{"compound": "near-interfacial V_O in an amorphous Al₂O₃/In₃GaZn₂O₈ bilayer, both layers amorphous", "system": "d = 2.0 Å from interface 1 into a-Al₂O₃, first shell 2 Al / 1 In", "method": "HSE", "remark": "one site in one model; shallow levels aren't counted; a nearby site is lower; a lower state of another sort isn't counted; a lower structure may be missing", "q for E_VBM ≤ EF ≤ E_CBM in a-In₃GaZn₂O₈ [e]": 2}